Calculated properties

unsupported (-201) nanosheet of 4 cation layers taken from the θ polymorph of Al2O3 (C2/m), indexed on a 11.8 × 2.9 × 5.6 Å cell, bare | r2SCAN+rVV10 (remark: not checked against measurements; the film left that phase as it relaxed, and what it became depends on the search) | excess stress per face along the cell's 2.90 Å edge (positive if tensile) -4.34 N/m | excess stress per face perpendicular to the cell's 2.90 Å edge (positive if tensile) -1.96 N/m | magnitude of the shear excess stress per face along the cell's 2.90 Å edge 0.00 N/m